DFT results

an O vacancy near where SiO₂ meets the (112̄0) face of 4H-SiC (2.0 Å into the amorphous SiO2 from interface 1, at a site bonded to 2 Si) was studied in HSE06 hybrid DFT (remark: one site in one model; the defect moves or rebonds away from this site; a nearby site is lower; a lower state of another sort isn't counted; not converged with the cell's size; this method missed its lab check), where its thermodynamic transition level ε(0/-2) relative to the 4H-SiC valence band maximum equals 2.63 eV, its E_CBM − ε(0/-2) in 4H-SiC equals 0.51 eV, its 0/-2 CTL referenced to the VBM of amorphous SiO₂ equals 4.99 eV and its E_CBM(a-SiO₂) − ε(0/-2) equals 2.48 eV.